First-principles data

compound	system	method	result
Cu(C6H15NO3)(H2O)⁺ (aq)	roughly tetrahedral, singlet, ligand bound by 2 alcohol OH and 1 amine N, protonated at alcohol O and coordinated alcohol O ×2; ligand, in any protonation state: triethanolamine	ωB97M-V/SMD//B3LYP-D4 with no outer waters	intrinsic atomic orbital partial charge on copper 0.72 e; intrinsic atomic orbital charge on the triethanolamine ligand 0.27 e; IAO-derived charge of the aquo ligand 0.02 e; IAO partial charge of the most positively charged hydrogen atom 0.425 e
aqueous [Cu(C2O4)(H2O)]⁻	distorted T-shaped, singlet, ligand bound by 2 carboxyl O; ligand, in any protonation state: oxalate	ωB97M-V/SMD//B3LYP-D4 with no outer waters	intrinsic atomic orbital partial charge on copper 0.74 e; intrinsic atomic orbital charge on the oxalate ligand -1.83 e; IAO-derived charge of the aquo ligand 0.10 e; IAO partial charge of the most positively charged hydrogen atom 0.442 e
[Cu(C2H2O2S)(H2O)3] in water	square pyramidal, doublet, ligand bound by 1 carboxyl O and 1 thiol S; ligand, in any protonation state: thioglycolate	ωB97M-V/SMD//B3LYP-D4 with no outer waters	intrinsic atomic orbital partial charge on copper 1.25 e; intrinsic atomic orbital charge on the thioglycolate ligand -1.45 e; average net charge per water ligand from IAO population analysis 0.07 e; IAO partial charge of the most positively charged hydrogen atom 0.438 e; Cu spin population 0.63
aqueous [Cu(C2H2N3)(H2O)]	linear, singlet, ligand bound by 1 ring N; ligand, in any protonation state: 1,2,3-triazole	ωB97M-V/SMD//B3LYP-D4 with no outer waters	intrinsic atomic orbital partial charge on copper 0.71 e; intrinsic atomic orbital charge on the 1,2,3-triazole ligand -0.81 e; IAO-derived charge of the aquo ligand 0.11 e; IAO partial charge of the most positively charged hydrogen atom 0.447 e
aqueous [Cu(C2H3O2)2]⁻ ion	linear, singlet, ligand bound by 2 carboxyl O; ligand, in any protonation state: acetate	ωB97M-V/SMD//B3LYP-D4 with no outer waters	intrinsic atomic orbital partial charge on copper 0.67 e; mean intrinsic atomic orbital charge per acetate ligand -0.83 e
Cu(CH3S)(H2O)4⁺ (aq)	square pyramidal, doublet, ligand bound by 1 thiol S; ligand, in any protonation state: methanethiolate	ωB97M-V/SMD//B3LYP-D4 with no outer waters	intrinsic atomic orbital partial charge on copper 1.25 e; intrinsic atomic orbital charge on the methanethiolate ligand -0.54 e; average net charge per water ligand from IAO population analysis 0.07 e; IAO partial charge of the most positively charged hydrogen atom 0.437 e; Cu spin population 0.62
[Cu(C3H4N2)(OH)] in water	linear, singlet, ligand bound by 1 ring N, protonated at ring N; ligand, in any protonation state: imidazole	ωB97M-V/SMD//B3LYP-D4 with no outer waters	intrinsic atomic orbital partial charge on copper 0.67 e; intrinsic atomic orbital charge on the imidazole ligand 0.15 e; net IAO charge on coordinated hydroxide -0.82 e; IAO partial charge of the most positively charged hydrogen atom 0.376 e